First-principles data

| formula | case | method | remark | initial-state O 1s binding-energy shift (relative to its element's mean in the defect-free film) [eV] |
|---|---|---|---|---|
| underdense amorphous InGaZnO₄ of density 4.75 g/cm³ | O atom (neighbours Ga at 1.80 Å (which has 4 O), Zn at 1.95 Å (4 O), In at 2.13 Å (5 O)), pristine, quenched model 7 | DFT (r2SCAN) | not checked against measurements; a learned potential made the glass | -0.37 |